First-principles data

Compound; Case; Theory; Si-Ge bond distance (bond to the leaving group) [Å]
aqueous Si(OH)3-Ge(GeH3)3; before any attack on the bond shown by the dash; B3LYP-D4/C-PCM; 2.380